Relaxed structures from a DFT study of Pd at the Σ19 (331)[1-10] symmetric tilt grain boundary in fcc Cu

They can include metastable forms and reference structures, such as a clean host or a free molecule. Learned potentials proposed many of the starting structures, and made any amorphous part.

A periodic cell (Cu223Pd), relaxed in r2SCAN with the first 40 atoms held:
224
Lattice="10.1135 0 0 5.0567 11.0209 0 0 0 23.4153" pbc="T T T"
Cu 6.321 10.588 0.041
Cu 8.849 10.588 0.041
Cu 11.377 10.588 0.041
Cu 13.906 10.588 0.041
Cu 3.793 7.366 0.924
Cu 6.321 7.366 0.924
Cu 8.849 7.366 0.924
Cu 11.377 7.366 0.924
Cu 2.528 1.456 1.102
Cu 5.057 1.456 1.102
Cu 7.585 1.456 1.102
Cu 10.113 1.456 1.102
Cu 3.793 3.481 1.735
Cu 6.321 3.481 1.735
Cu 8.849 3.481 1.735
Cu 11.377 3.481 1.735
Cu 5.057 9.271 1.764
Cu 7.585 9.271 1.764
Cu 10.113 9.271 1.764
Cu 12.641 9.271 1.764
Cu 2.528 3.761 21.651
Cu 5.057 3.761 21.651
Cu 7.585 3.761 21.651
Cu 10.113 3.761 21.651
Cu 6.321 8.992 21.681
Cu 8.849 8.992 21.681
Cu 11.377 8.992 21.681
Cu 13.906 8.992 21.681
Cu 5.057 6.966 22.313
Cu 7.585 6.966 22.313
Cu 10.113 6.966 22.313
Cu 12.641 6.966 22.313
Cu 1.264 1.856 22.492
Cu 3.793 1.856 22.492
Cu 6.321 1.856 22.492
Cu 8.849 1.856 22.492
Cu 3.793 5.078 23.374
Cu 6.321 5.078 23.374
Cu 8.849 5.078 23.374
Cu 11.377 5.078 23.374
Cu 5.056 5.63 2.31
Cu 7.584 5.631 2.31
Cu 10.113 5.631 2.313
Cu 12.641 5.631 2.311
Cu 1.262 0.13 2.716
Cu 3.791 0.131 2.715
Cu 6.32 0.13 2.715
Cu 8.848 0.13 2.716
Cu 3.791 7.699 3.34
Cu 6.319 7.699 3.34
Cu 8.847 7.698 3.338
Cu 11.376 7.698 3.339
Cu 2.527 2.159 3.48
Cu 5.056 2.16 3.48
Cu 7.584 2.159 3.48
Cu 10.112 2.159 3.481
Cu 3.792 4.252 4.115
Cu 6.32 4.252 4.115
Cu 8.848 4.252 4.111
Cu 11.377 4.251 4.111
Cu 5.055 9.694 4.284
Cu 7.583 9.694 4.281
Cu 10.112 9.693 4.28
Cu 12.64 9.694 4.281
Cu 5.056 6.263 4.923
Cu 7.583 6.263 4.924
Cu 10.112 6.263 4.926
Cu 12.642 6.263 4.924
Cu 1.263 0.696 5.14
Cu 3.792 0.697 5.136
Cu 6.32 0.696 5.136
Cu 8.849 0.696 5.14
Cu 2.527 2.761 5.845
Cu 5.055 2.764 5.847
Cu 7.583 2.76 5.845
Cu 10.112 2.762 5.846
Cu 6.319 8.265 5.857
Cu 8.846 8.263 5.853
Cu 11.377 8.263 5.853
Cu 13.904 8.265 5.857
Cu 3.79 4.824 6.566
Cu 6.319 4.823 6.566
Cu 8.845 4.819 6.555
Cu 11.377 4.82 6.556
Cu 5.055 10.274 6.784
Cu 7.58 10.275 6.777
Cu 10.111 10.274 6.773
Cu 12.643 10.275 6.777
Cu 5.055 6.839 7.433
Cu 7.582 6.84 7.437
Cu 10.112 6.837 7.433
Cu 12.642 6.841 7.438
Cu 1.259 1.274 7.578
Cu 3.79 1.272 7.57
Cu 6.318 1.271 7.57
Cu 8.849 1.274 7.578
Cu 2.53 3.35 8.218
Cu 5.054 3.356 8.22
Cu 7.578 3.35 8.218
Cu 10.111 3.356 8.219
Cu 6.318 8.833 8.367
Cu 8.837 8.846 8.352
Cu 11.387 8.846 8.353
Cu 13.906 8.833 8.367
Cu 3.796 5.381 9.002
Cu 6.313 5.381 9.002
Cu 8.823 5.356 8.978
Cu 11.399 5.356 8.979
Cu 5.053 10.916 9.378
Cu 7.568 10.929 9.363
Cu 10.109 10.922 9.357
Cu 12.65 10.929 9.362
Cu 1.253 2.033 9.973
Cu 3.787 2.02 9.959
Cu 6.317 2.019 9.959
Cu 8.85 2.033 9.972
Cu 5.053 7.267 9.964
Cu 7.55 7.266 9.981
Pd 10.11 7.261 10.05
Cu 12.669 7.267 9.981
Cu 2.53 4.036 10.606
Cu 5.053 4.03 10.607
Cu 7.575 4.036 10.606
Cu 10.109 4.066 10.604
Cu 6.302 9.2 10.772
Cu 13.91 9.2 10.772
Cu 8.801 9.272 10.754
Cu 11.411 9.274 10.755
Cu 3.801 5.911 11.678
Cu 6.299 5.911 11.678
Cu 8.802 5.869 11.742
Cu 11.412 5.869 11.743
Cu 1.269 0.44 11.76
Cu 8.848 0.441 11.76
Cu 3.795 0.468 11.775
Cu 6.322 0.469 11.775
Cu 3.791 3.62 12.634
Cu 6.326 3.62 12.634
Cu 8.853 3.584 12.623
Cu 11.376 3.584 12.623
Cu 5.054 9.548 12.812
Cu 7.581 9.547 12.809
Cu 10.111 9.541 12.783
Cu 12.642 9.548 12.809
Cu 3.789 7.517 13.445
Cu 6.321 7.517 13.445
Cu 2.531 1.725 13.51
Cu 5.058 1.739 13.508
Cu 7.584 1.725 13.51
Cu 10.115 1.713 13.504
Cu 8.851 7.522 13.452
Cu 11.374 7.523 13.452
Cu 2.528 5.359 14.029
Cu 5.056 5.365 14.025
Cu 7.585 5.358 14.029
Cu 10.113 5.352 14.027
Cu 6.323 10.86 14.439
Cu 8.855 10.861 14.427
Cu 11.372 10.861 14.427
Cu 13.904 10.86 14.439
Cu 3.793 3.305 15.061
Cu 6.321 3.305 15.061
Cu 8.85 3.301 15.056
Cu 11.377 3.301 15.056
Cu 5.058 8.84 15.196
Cu 7.587 8.842 15.194
Cu 10.114 8.844 15.189
Cu 12.642 8.842 15.195
Cu 3.792 6.754 15.826
Cu 6.322 6.754 15.826
Cu 8.851 6.754 15.825
Cu 11.377 6.754 15.826
Cu 2.53 1.303 16.005
Cu 5.056 1.304 16.005
Cu 7.583 1.303 16.005
Cu 10.113 1.304 16.006
Cu 2.528 4.745 16.634
Cu 5.057 4.747 16.634
Cu 7.586 4.745 16.634
Cu 10.114 4.744 16.633
Cu 6.321 10.309 16.863
Cu 8.849 10.309 16.859
Cu 11.377 10.309 16.859
Cu 13.905 10.309 16.863
Cu 1.265 2.742 17.568
Cu 3.793 2.742 17.569
Cu 6.32 2.742 17.569
Cu 8.848 2.742 17.568
Cu 5.057 8.249 17.564
Cu 7.585 8.25 17.563
Cu 12.641 8.25 17.564
Cu 10.113 8.251 17.561
Cu 3.792 6.192 18.272
Cu 6.321 6.192 18.272
Cu 8.849 6.193 18.271
Cu 11.377 6.192 18.271
Cu 2.528 0.739 18.502
Cu 5.056 0.738 18.502
Cu 7.583 0.739 18.503
Cu 10.112 0.739 18.503
Cu 2.528 4.178 19.136
Cu 5.056 4.178 19.136
Cu 7.585 4.177 19.136
Cu 10.113 4.177 19.135
Cu 6.32 9.748 19.303
Cu 8.848 9.747 19.301
Cu 11.377 9.747 19.302
Cu 13.905 9.747 19.303
Cu 5.055 7.661 19.933
Cu 7.583 7.661 19.933
Cu 10.112 7.661 19.932
Cu 12.64 7.661 19.933
Cu 1.264 2.185 20.078
Cu 3.792 2.185 20.078
Cu 6.32 2.185 20.079
Cu 8.849 2.185 20.078
Cu 3.792 5.638 20.7
Cu 6.32 5.638 20.7
Cu 8.849 5.638 20.7
Cu 11.377 5.638 20.7
Cu 2.528 0.118 21.104
Cu 5.056 0.117 21.104
Cu 7.585 0.118 21.104
Cu 10.113 0.118 21.104

A periodic cell (Cu223Pd), relaxed in r2SCAN with the first 40 atoms held:
224
Lattice="10.1135 0 0 5.0567 11.0209 0 0 0 23.4153" pbc="T T T"
Cu 6.321 10.588 0.041
Cu 8.849 10.588 0.041
Cu 11.377 10.588 0.041
Cu 13.906 10.588 0.041
Cu 3.793 7.366 0.924
Cu 6.321 7.366 0.924
Cu 8.849 7.366 0.924
Cu 11.377 7.366 0.924
Cu 2.528 1.456 1.102
Cu 5.057 1.456 1.102
Cu 7.585 1.456 1.102
Cu 10.113 1.456 1.102
Cu 3.793 3.481 1.735
Cu 6.321 3.481 1.735
Cu 8.849 3.481 1.735
Cu 11.377 3.481 1.735
Cu 5.057 9.271 1.764
Cu 7.585 9.271 1.764
Cu 10.113 9.271 1.764
Cu 12.641 9.271 1.764
Cu 2.528 3.761 21.651
Cu 5.057 3.761 21.651
Cu 7.585 3.761 21.651
Cu 10.113 3.761 21.651
Cu 6.321 8.992 21.681
Cu 8.849 8.992 21.681
Cu 11.377 8.992 21.681
Cu 13.906 8.992 21.681
Cu 5.057 6.966 22.313
Cu 7.585 6.966 22.313
Cu 10.113 6.966 22.313
Cu 12.641 6.966 22.313
Cu 1.264 1.856 22.492
Cu 3.793 1.856 22.492
Cu 6.321 1.856 22.492
Cu 8.849 1.856 22.492
Cu 3.793 5.078 23.374
Cu 6.321 5.078 23.374
Cu 8.849 5.078 23.374
Cu 11.377 5.078 23.374
Cu 5.056 5.628 2.31
Cu 7.584 5.628 2.31
Cu 10.113 5.627 2.307
Cu 12.641 5.627 2.308
Cu 1.263 0.126 2.717
Cu 3.791 0.126 2.715
Cu 6.319 0.126 2.714
Cu 8.848 0.126 2.715
Cu 3.791 7.693 3.337
Cu 6.319 7.693 3.337
Cu 8.846 7.694 3.337
Cu 11.375 7.691 3.333
Cu 2.527 2.146 3.483
Cu 5.055 2.148 3.481
Cu 7.584 2.147 3.481
Cu 10.113 2.147 3.482
Cu 3.792 4.234 4.109
Cu 6.32 4.236 4.112
Cu 8.848 4.234 4.109
Cu 11.377 4.232 4.109
Cu 5.055 9.684 4.282
Cu 7.583 9.684 4.282
Cu 10.111 9.685 4.277
Cu 12.641 9.684 4.277
Cu 5.056 6.248 4.915
Cu 7.584 6.248 4.915
Cu 10.111 6.244 4.906
Cu 12.642 6.243 4.907
Cu 1.263 0.673 5.149
Cu 3.791 0.676 5.144
Cu 6.32 0.676 5.14
Cu 8.849 0.676 5.144
Cu 5.056 2.734 5.847
Cu 7.583 2.734 5.847
Cu 11.376 8.245 5.833
Cu 3.791 8.251 5.85
Cu 8.848 8.252 5.85
Cu 2.527 2.73 5.851
Cu 10.111 2.73 5.851
Cu 6.319 8.252 5.851
Cu 3.793 4.789 6.546
Cu 8.844 4.789 6.546
Cu 11.375 4.788 6.541
Cu 6.319 4.796 6.554
Cu 5.054 10.247 6.791
Cu 7.583 10.247 6.791
Cu 10.109 10.25 6.778
Cu 12.643 10.25 6.778
Cu 5.056 6.818 7.416
Cu 7.583 6.818 7.416
Cu 10.107 6.802 7.397
Cu 12.645 6.802 7.397
Cu 1.262 1.232 7.598
Cu 3.79 1.234 7.593
Cu 6.319 1.236 7.581
Cu 8.847 1.234 7.593
Cu 2.526 3.321 8.216
Cu 5.057 3.317 8.216
Cu 7.58 3.317 8.216
Cu 10.111 3.321 8.215
Cu 11.376 8.786 8.309
Cu 6.32 8.814 8.377
Cu 8.851 8.812 8.376
Cu 13.902 8.812 8.376
Cu 3.803 5.331 8.963
Cu 6.318 5.342 8.976
Cu 8.834 5.33 8.963
Cu 11.375 5.335 8.958
Cu 5.053 10.87 9.413
Cu 7.582 10.87 9.413
Cu 10.103 10.882 9.388
Cu 12.644 10.881 9.387
Cu 5.061 7.22 9.924
Cu 7.572 7.219 9.924
Cu 10.077 7.18 9.887
Cu 12.671 7.182 9.888
Cu 1.259 2.014 9.974
Cu 3.784 2.012 9.97
Cu 6.316 2.004 9.962
Cu 8.848 2.012 9.969
Cu 2.524 4.05 10.602
Cu 5.054 4.032 10.606
Cu 7.58 4.032 10.606
Cu 10.11 4.05 10.602
Cu 6.314 9.116 10.809
Cu 8.803 9.105 10.816
Pd 11.37 9.081 10.827
Cu 13.937 9.106 10.816
Cu 1.266 0.416 11.742
Cu 3.791 0.417 11.741
Cu 8.854 0.419 11.741
Cu 3.792 5.937 11.669
Cu 6.314 5.928 11.668
Cu 8.836 5.936 11.669
Cu 11.371 5.962 11.659
Cu 6.323 0.47 11.781
Cu 6.322 3.644 12.636
Cu 3.791 3.659 12.635
Cu 8.853 3.658 12.634
Cu 11.379 3.673 12.632
Cu 5.063 9.579 12.833
Cu 7.575 9.579 12.833
Cu 10.081 9.607 12.871
Cu 12.671 9.607 12.869
Cu 3.792 7.547 13.44
Cu 6.32 7.54 13.435
Cu 8.848 7.546 13.441
Cu 11.377 7.564 13.438
Cu 2.525 1.751 13.461
Cu 5.047 1.75 13.484
Cu 7.596 1.75 13.484
Cu 10.119 1.751 13.462
Cu 2.527 5.402 14.019
Cu 5.056 5.393 14.02
Cu 7.585 5.392 14.02
Cu 10.113 5.402 14.019
Cu 6.321 10.904 14.444
Cu 8.836 10.908 14.459
Cu 11.378 10.908 14.457
Cu 13.919 10.907 14.458
Cu 3.79 3.324 15.049
Cu 8.852 3.324 15.049
Cu 11.378 3.325 15.043
Cu 6.321 3.321 15.051
Cu 5.06 8.866 15.199
Cu 7.585 8.866 15.2
Cu 10.113 8.87 15.212
Cu 12.645 8.87 15.211
Cu 3.793 6.777 15.823
Cu 6.322 6.775 15.822
Cu 8.85 6.777 15.824
Cu 11.378 6.78 15.821
Cu 2.525 1.34 16.004
Cu 5.055 1.336 16.01
Cu 7.586 1.336 16.01
Cu 10.116 1.34 16.004
Cu 2.528 4.765 16.626
Cu 5.057 4.763 16.627
Cu 7.586 4.763 16.627
Cu 10.115 4.765 16.625
Cu 6.321 10.334 16.863
Cu 8.847 10.334 16.871
Cu 11.378 10.334 16.872
Cu 13.908 10.333 16.871
Cu 3.791 2.764 17.569
Cu 6.321 2.763 17.571
Cu 8.85 2.764 17.569
Cu 11.377 2.766 17.569
Cu 5.057 8.268 17.565
Cu 7.585 8.267 17.565
Cu 10.113 8.267 17.57
Cu 12.642 8.267 17.57
Cu 3.792 6.205 18.268
Cu 6.321 6.205 18.268
Cu 8.849 6.205 18.268
Cu 11.377 6.205 18.269
Cu 2.526 0.756 18.504
Cu 5.055 0.756 18.507
Cu 7.585 0.755 18.507
Cu 10.114 0.756 18.504
Cu 2.528 4.191 19.134
Cu 5.056 4.191 19.135
Cu 7.584 4.191 19.135
Cu 10.113 4.192 19.135
Cu 6.32 9.759 19.303
Cu 8.848 9.759 19.306
Cu 11.377 9.759 19.307
Cu 13.906 9.759 19.306
Cu 5.055 7.668 19.932
Cu 7.583 7.667 19.932
Cu 10.112 7.667 19.934
Cu 12.64 7.667 19.934
Cu 1.263 2.196 20.079
Cu 3.791 2.196 20.079
Cu 6.32 2.196 20.08
Cu 8.849 2.196 20.079
Cu 3.792 5.643 20.7
Cu 6.32 5.643 20.7
Cu 8.848 5.643 20.7
Cu 11.377 5.642 20.7
Cu 2.528 0.122 21.104
Cu 5.056 0.122 21.106
Cu 7.585 0.122 21.106
Cu 10.113 0.122 21.104

A periodic cell (Cu223Pd), relaxed in r2SCAN with the first 40 atoms held:
224
Lattice="10.1135 0 0 5.0567 11.0209 0 0 0 23.4153" pbc="T T T"
Cu 6.321 10.588 0.041
Cu 8.849 10.588 0.041
Cu 11.377 10.588 0.041
Cu 13.906 10.588 0.041
Cu 3.793 7.366 0.924
Cu 6.321 7.366 0.924
Cu 8.849 7.366 0.924
Cu 11.377 7.366 0.924
Cu 2.528 1.456 1.102
Cu 5.057 1.456 1.102
Cu 7.585 1.456 1.102
Cu 10.113 1.456 1.102
Cu 3.793 3.481 1.735
Cu 6.321 3.481 1.735
Cu 8.849 3.481 1.735
Cu 11.377 3.481 1.735
Cu 5.057 9.271 1.764
Cu 7.585 9.271 1.764
Cu 10.113 9.271 1.764
Cu 12.641 9.271 1.764
Cu 2.528 3.761 21.651
Cu 5.057 3.761 21.651
Cu 7.585 3.761 21.651
Cu 10.113 3.761 21.651
Cu 6.321 8.992 21.681
Cu 8.849 8.992 21.681
Cu 11.377 8.992 21.681
Cu 13.906 8.992 21.681
Cu 5.057 6.966 22.313
Cu 7.585 6.966 22.313
Cu 10.113 6.966 22.313
Cu 12.641 6.966 22.313
Cu 1.264 1.856 22.492
Cu 3.793 1.856 22.492
Cu 6.321 1.856 22.492
Cu 8.849 1.856 22.492
Cu 3.793 5.078 23.374
Cu 6.321 5.078 23.374
Cu 8.849 5.078 23.374
Cu 11.377 5.078 23.374
Cu 5.056 5.628 2.312
Cu 7.584 5.628 2.312
Cu 10.112 5.629 2.307
Cu 12.642 5.629 2.307
Cu 1.262 0.129 2.712
Cu 3.791 0.129 2.714
Cu 6.319 0.129 2.716
Cu 8.847 0.129 2.714
Cu 3.793 7.695 3.337
Cu 6.319 7.692 3.341
Cu 8.845 7.695 3.337
Cu 11.376 7.695 3.336
Cu 2.528 2.153 3.479
Cu 5.056 2.156 3.483
Cu 7.584 2.156 3.483
Cu 10.111 2.153 3.479
Cu 3.791 4.243 4.118
Cu 6.32 4.245 4.119
Cu 8.848 4.244 4.118
Cu 11.376 4.243 4.103
Cu 5.056 9.689 4.277
Cu 7.581 9.69 4.277
Cu 10.111 9.689 4.278
Cu 12.64 9.689 4.278
Cu 5.055 6.252 4.926
Cu 7.583 6.253 4.926
Cu 10.109 6.254 4.913
Cu 12.643 6.254 4.914
Cu 1.262 0.686 5.136
Cu 3.793 0.684 5.138
Cu 6.32 0.688 5.142
Cu 8.845 0.684 5.139
Cu 2.529 2.747 5.843
Cu 10.108 2.747 5.843
Cu 3.798 8.26 5.845
Cu 8.84 8.26 5.846
Cu 11.376 8.256 5.844
Cu 5.055 2.753 5.853
Cu 7.583 2.753 5.853
Cu 6.319 8.255 5.853
Cu 11.375 4.801 6.524
Cu 3.789 4.812 6.574
Cu 6.318 4.813 6.573
Cu 8.847 4.811 6.574
Cu 5.054 10.26 6.777
Cu 7.582 10.259 6.777
Cu 10.113 10.253 6.78
Cu 12.636 10.253 6.78
Cu 5.059 6.828 7.435
Cu 7.578 6.828 7.435
Cu 10.087 6.85 7.405
Cu 12.663 6.85 7.406
Cu 1.261 1.248 7.572
Cu 3.796 1.246 7.573
Cu 8.838 1.245 7.573
Cu 6.317 1.253 7.578
Cu 2.55 3.308 8.215
Cu 5.059 3.343 8.226
Cu 7.576 3.343 8.227
Cu 10.086 3.308 8.215
Cu 6.319 8.825 8.367
Cu 8.842 8.828 8.367
Cu 11.375 8.81 8.368
Cu 13.909 8.828 8.367
Cu 3.822 5.371 9.021
Cu 6.318 5.37 9.018
Cu 8.814 5.37 9.021
Pd 11.375 5.367 9.016
Cu 5.054 10.893 9.376
Cu 7.579 10.892 9.376
Cu 10.112 10.881 9.376
Cu 12.635 10.881 9.376
Cu 1.259 1.998 9.951
Cu 3.8 1.984 9.954
Cu 6.316 1.993 9.957
Cu 8.831 1.984 9.955
Cu 5.058 7.269 9.964
Cu 7.573 7.269 9.964
Cu 10.08 7.3 9.982
Cu 12.665 7.301 9.983
Cu 2.554 3.969 10.65
Cu 5.059 4.004 10.624
Cu 7.573 4.004 10.624
Cu 10.078 3.97 10.649
Cu 6.313 9.184 10.782
Cu 8.83 9.194 10.783
Cu 11.37 9.187 10.782
Cu 13.91 9.195 10.783
Cu 3.788 5.913 11.664
Cu 6.312 5.917 11.666
Cu 8.837 5.912 11.665
Cu 11.369 5.912 11.671
Cu 1.265 0.437 11.76
Cu 3.793 0.438 11.769
Cu 6.322 0.434 11.765
Cu 8.852 0.438 11.769
Cu 3.806 3.652 12.671
Cu 6.321 3.652 12.661
Cu 8.836 3.652 12.671
Cu 11.378 3.653 12.661
Cu 5.057 9.556 12.815
Cu 7.58 9.556 12.815
Cu 10.109 9.552 12.811
Cu 12.641 9.553 12.811
Cu 3.792 7.525 13.435
Cu 6.319 7.527 13.439
Cu 8.847 7.525 13.435
Cu 11.376 7.525 13.439
Cu 2.529 1.748 13.489
Cu 5.06 1.742 13.493
Cu 7.583 1.742 13.493
Cu 10.114 1.748 13.489
Cu 2.528 5.386 14.035
Cu 5.057 5.388 14.038
Cu 7.583 5.388 14.038
Cu 10.112 5.386 14.035
Cu 6.321 10.883 14.431
Cu 8.849 10.881 14.429
Cu 11.377 10.876 14.43
Cu 13.906 10.881 14.429
Cu 3.793 3.311 15.071
Cu 6.321 3.313 15.067
Cu 8.849 3.311 15.072
Cu 11.378 3.314 15.067
Cu 5.057 8.854 15.192
Cu 7.586 8.854 15.192
Cu 10.113 8.853 15.191
Cu 12.643 8.853 15.191
Cu 3.792 6.771 15.829
Cu 6.321 6.771 15.829
Cu 8.85 6.771 15.829
Cu 11.378 6.771 15.83
Cu 2.528 1.315 16.001
Cu 5.057 1.313 16.002
Cu 7.584 1.313 16.003
Cu 10.113 1.315 16.001
Cu 2.529 4.759 16.637
Cu 5.057 4.759 16.637
Cu 7.585 4.759 16.637
Cu 10.113 4.759 16.638
Cu 6.32 10.319 16.857
Cu 8.849 10.319 16.858
Cu 11.377 10.319 16.858
Cu 13.905 10.319 16.858
Cu 1.264 2.75 17.569
Cu 3.792 2.749 17.571
Cu 6.32 2.75 17.569
Cu 8.848 2.749 17.571
Cu 5.056 8.261 17.564
Cu 7.584 8.261 17.564
Cu 10.112 8.261 17.564
Cu 12.641 8.261 17.564
Cu 3.792 6.202 18.274
Cu 6.32 6.202 18.274
Cu 8.849 6.202 18.274
Cu 11.377 6.202 18.274
Cu 2.527 0.744 18.5
Cu 5.055 0.744 18.502
Cu 7.584 0.744 18.502
Cu 10.113 0.744 18.5
Cu 2.528 4.183 19.136
Cu 5.056 4.184 19.135
Cu 7.585 4.184 19.136
Cu 10.113 4.183 19.136
Cu 6.32 9.753 19.302
Cu 8.848 9.753 19.302
Cu 11.376 9.754 19.302
Cu 13.905 9.753 19.302
Cu 5.055 7.665 19.934
Cu 7.583 7.666 19.934
Cu 10.111 7.666 19.934
Cu 12.64 7.666 19.934
Cu 1.264 2.188 20.078
Cu 3.792 2.188 20.079
Cu 6.32 2.188 20.078
Cu 8.849 2.188 20.079
Cu 3.792 5.64 20.701
Cu 6.32 5.641 20.7
Cu 8.848 5.641 20.7
Cu 11.377 5.64 20.701
Cu 2.528 0.119 21.104
Cu 5.056 0.119 21.105
Cu 7.585 0.119 21.105
Cu 10.113 0.119 21.104

A slab (Cu223Pd), relaxed in r2SCAN with the first 40 atoms held:
224
Lattice="10.1135 0 0 5.0567 11.0209 0 0 0 35.09" pbc="T T F"
Cu 2.552 3.727 16.193
Cu 5.08 3.727 16.193
Cu 7.609 3.727 16.193
Cu 10.136 3.727 16.193
Cu 6.344 9.017 16.222
Cu 8.873 9.017 16.222
Cu 11.401 9.017 16.222
Cu 13.929 9.017 16.222
Cu 5.08 7.002 16.866
Cu 7.609 7.002 16.866
Cu 10.136 7.002 16.866
Cu 12.665 7.002 16.866
Cu 1.288 1.802 16.977
Cu 3.816 1.802 16.977
Cu 6.344 1.802 16.977
Cu 8.873 1.802 16.977
Cu 3.816 5.092 17.889
Cu 6.344 5.092 17.889
Cu 8.873 5.092 17.889
Cu 11.401 5.092 17.889
Cu 6.344 10.6 18.014
Cu 8.873 10.6 18.014
Cu 11.401 10.6 18.014
Cu 13.929 10.6 18.014
Cu 3.816 7.354 18.901
Cu 6.344 7.354 18.901
Cu 8.873 7.354 18.901
Cu 11.401 7.354 18.901
Cu 2.552 1.525 19.023
Cu 5.08 1.525 19.023
Cu 7.609 1.525 19.023
Cu 10.136 1.525 19.023
Cu 3.816 3.534 19.698
Cu 6.344 3.534 19.698
Cu 8.873 3.534 19.698
Cu 11.401 3.534 19.698
Cu 5.08 9.261 19.727
Cu 7.609 9.261 19.727
Cu 10.136 9.261 19.727
Cu 12.665 9.261 19.727
Cu 1.292 0.406 6.471
Cu 3.82 0.405 6.471
Cu 6.349 0.406 6.471
Cu 8.877 0.406 6.471
Cu 5.085 5.934 6.475
Cu 7.613 5.934 6.475
Cu 10.141 5.934 6.475
Cu 12.67 5.934 6.475
Cu 3.821 3.914 7.166
Cu 6.349 3.914 7.165
Cu 8.877 3.914 7.165
Cu 11.406 3.914 7.166
Cu 5.084 9.421 7.181
Cu 7.612 9.421 7.181
Cu 10.141 9.421 7.181
Cu 12.669 9.421 7.181
Cu 2.555 1.915 7.946
Cu 5.083 1.915 7.946
Cu 7.612 1.915 7.946
Cu 10.14 1.915 7.946
Cu 3.819 7.435 7.968
Cu 6.347 7.435 7.968
Cu 8.876 7.435 7.968
Cu 11.404 7.435 7.968
Cu 2.554 5.366 8.826
Cu 5.082 5.366 8.826
Cu 7.611 5.365 8.825
Cu 10.139 5.366 8.825
Cu 6.346 10.882 8.838
Cu 8.875 10.882 8.838
Cu 11.403 10.882 8.838
Cu 13.931 10.882 8.838
Cu 3.818 3.309 9.617
Cu 6.346 3.309 9.616
Cu 8.874 3.309 9.617
Cu 11.403 3.309 9.617
Cu 5.082 8.852 9.646
Cu 7.61 8.852 9.646
Cu 10.138 8.852 9.646
Cu 12.667 8.852 9.646
Cu 3.818 6.822 10.445
Cu 6.346 6.822 10.445
Cu 8.875 6.822 10.445
Cu 11.403 6.822 10.445
Cu 2.554 1.295 10.457
Cu 5.082 1.295 10.457
Cu 7.61 1.295 10.457
Cu 10.139 1.295 10.457
Cu 2.553 4.756 11.241
Cu 5.082 4.756 11.241
Cu 7.61 4.756 11.241
Cu 10.139 4.757 11.241
Cu 6.346 10.309 11.304
Cu 8.875 10.309 11.304
Cu 11.403 10.309 11.304
Cu 13.931 10.309 11.304
Cu 1.289 2.721 12.088
Cu 3.818 2.721 12.088
Cu 6.346 2.72 12.087
Cu 8.874 2.721 12.088
Cu 5.082 8.291 12.099
Cu 7.61 8.291 12.099
Cu 10.138 8.291 12.099
Cu 12.667 8.291 12.099
Cu 3.817 6.218 12.858
Cu 6.346 6.218 12.858
Cu 8.874 6.218 12.858
Cu 11.402 6.218 12.858
Cu 2.553 0.716 12.972
Cu 5.082 0.716 12.972
Cu 7.61 0.716 12.972
Cu 10.138 0.716 12.972
Cu 2.554 4.171 13.688
Cu 5.083 4.171 13.688
Cu 7.611 4.171 13.688
Cu 10.139 4.171 13.688
Cu 6.346 9.751 13.807
Cu 8.875 9.751 13.807
Cu 11.403 9.751 13.807
Cu 13.931 9.751 13.807
Cu 5.084 7.679 14.487
Cu 7.612 7.679 14.487
Cu 10.141 7.679 14.487
Cu 12.669 7.679 14.487
Cu 1.291 2.159 14.575
Cu 3.82 2.16 14.575
Cu 6.348 2.159 14.575
Cu 8.876 2.16 14.575
Cu 3.818 5.635 15.271
Cu 6.347 5.635 15.271
Cu 8.875 5.635 15.271
Cu 11.403 5.635 15.271
Cu 2.553 0.103 15.59
Cu 5.081 0.103 15.59
Cu 7.61 0.103 15.591
Cu 10.138 0.103 15.59
Cu 5.08 5.648 20.298
Cu 7.608 5.648 20.297
Cu 10.137 5.648 20.298
Cu 12.665 5.648 20.299
Cu 1.288 0.158 20.625
Cu 3.817 0.158 20.624
Cu 6.345 0.157 20.624
Cu 8.873 0.158 20.625
Cu 3.814 7.696 21.318
Cu 6.343 7.694 21.318
Cu 8.871 7.695 21.317
Cu 11.399 7.696 21.319
Cu 2.551 2.192 21.417
Cu 5.079 2.191 21.416
Cu 7.608 2.19 21.416
Cu 10.135 2.191 21.417
Cu 3.813 4.269 22.094
Cu 6.342 4.267 22.094
Cu 8.871 4.268 22.094
Cu 11.398 4.267 22.096
Cu 5.077 9.71 22.212
Cu 7.607 9.711 22.213
Cu 10.134 9.712 22.216
Cu 12.663 9.712 22.215
Cu 5.077 6.255 22.917
Cu 7.608 6.255 22.917
Cu 10.136 6.257 22.917
Cu 12.662 6.257 22.918
Cu 1.286 0.735 23.045
Cu 3.814 0.734 23.045
Cu 6.343 0.733 23.043
Cu 8.871 0.733 23.045
Cu 2.552 2.802 23.809
Cu 5.079 2.802 23.805
Cu 7.609 2.802 23.805
Cu 10.136 2.802 23.809
Cu 3.813 8.259 23.811
Cu 6.343 8.26 23.807
Cu 8.874 8.259 23.811
Cu 11.4 8.262 23.814
Cu 3.811 4.827 24.587
Cu 6.343 4.83 24.581
Cu 8.875 4.827 24.587
Cu 11.4 4.827 24.586
Cu 5.078 10.298 24.66
Cu 7.608 10.298 24.66
Cu 10.136 10.301 24.668
Cu 12.664 10.301 24.668
Cu 5.079 6.825 25.425
Cu 7.608 6.825 25.425
Cu 10.139 6.822 25.431
Cu 12.662 6.822 25.431
Cu 1.287 1.324 25.459
Cu 3.817 1.329 25.464
Cu 6.344 1.329 25.459
Cu 8.87 1.328 25.464
Cu 2.553 3.388 26.242
Cu 5.079 3.386 26.227
Cu 7.607 3.386 26.227
Cu 10.133 3.388 26.242
Cu 6.343 8.848 26.259
Cu 8.877 8.847 26.261
Cu 13.923 8.847 26.261
Cu 11.4 8.851 26.267
Cu 3.821 5.436 27.091
Cu 6.343 5.436 27.089
Cu 8.865 5.436 27.09
Cu 11.4 5.427 27.101
Cu 5.056 10.902 27.121
Cu 7.632 10.902 27.121
Cu 10.143 10.934 27.145
Cu 12.659 10.934 27.145
Cu 3.853 1.93 27.909
Cu 6.344 1.932 27.894
Cu 8.834 1.93 27.908
Cu 5.082 7.405 27.911
Cu 7.606 7.405 27.911
Cu 10.136 7.394 27.916
Cu 12.665 7.394 27.916
Pd 1.287 1.908 28.007
Cu 2.587 4.001 28.623
Cu 5.09 3.955 28.593
Cu 7.598 3.955 28.593
Cu 10.101 4.002 28.623
Cu 6.345 9.427 28.613
Cu 8.88 9.408 28.619
Cu 11.402 9.408 28.618
Cu 13.923 9.408 28.619
